HSE06 predicts that GaFe2La in P6_3/mmc, No. 194 has a lowest optical phonon at the zone centre (negative if imaginary) of 60.54 cm⁻¹.